compound & symmetry & system & functional & theoretical bandgap [eV] \\
\hline
LiLuO2 & I41/amd & +1.5% biaxial strain in the (110) plane & HSE06 & 5.59 \\